Q: What does PBEsol give for t-Hf$_{0.5}$Zr$_{0.5}$O$_{2}$ (P42/nmc) (film constrained in plane to the (101) net of the polar phase, biaxially strained by +3%, own lowest-energy orientation, alloy modeled by one Hf$_{16}$Zr$_{16}$O$_{64}$ SQS) (remark: the same calculation in r2SCAN+rVV10 missed its lab check; the tetragonal cell is distorted, and is tetragonal only on average)?
A: The mean static permittivity (at fixed strain) is 27.5, the static permittivity normal to the film (at fixed strain, with its fourfold axis at about 45° to the film's normal) is 24.7, the lowest principal static permittivity (at fixed strain) is 20.0, the middle principal static permittivity (at fixed strain) is 30.1 and the highest principal static permittivity (at fixed strain) is 32.3.

Q: What does r2SCAN give for charge-compensated Mn-doped tetragonal Hf$_{0.5}$Zr$_{0.5}$O$_{2}$ (P42/nmc) with Mn on 9.38% of cation sites and vacancies on 4.69% of O sites (zero pressure, one Zr$_{15}$Hf$_{14}$Mn$_{3}$O$_{61}$ SQS) (remark: the same calculation in r2SCAN+rVV10 missed its lab check; the tetragonal cell is distorted, and is tetragonal only on average; linear only in small fields)?
A: The mean static permittivity (at fixed strain) is 35.5, the lowest principal static permittivity (at fixed strain) is 26.2, the middle principal static permittivity (at fixed strain) is 30.7 and the highest principal static permittivity (at fixed strain) is 49.6.

Task: estimate the PBEsol result for the monoclinic P21/c phase of ZrO$_{2}$ with 6.25% uncompensated vacancies on the O sublattice (relaxed lattice, Zr$_{32}$O$_{60}$ simulation cell) (remark: not checked against measurements; the gap is narrow, which makes responses unsure).
Answer: mean static permittivity (at fixed strain) 21.9, mean optical permittivity 7.21, lowest principal static permittivity (at fixed strain) 17.7, middle principal static permittivity (at fixed strain) 23.1 and highest principal static permittivity (at fixed strain) 24.9

Task: estimate the r2SCAN+rVV10 result for gallium–scandium co-doped tetragonal Hf$_{0.5}$Zr$_{0.5}$O$_{2}$ (P42/nmc), on 6.25% and 6.25% of cation sites respectively, with 3.12% of O sites vacant as compensation (zero pressure, one Hf$_{14}$Zr$_{14}$Ga$_{2}$Sc$_{2}$O$_{62}$ SQS) (remark: this method missed its lab check).
Answer: mean static permittivity (at fixed strain) 30.1, lowest principal static permittivity (at fixed strain) 26.1, middle principal static permittivity (at fixed strain) 30.8 and highest principal static permittivity (at fixed strain) 33.4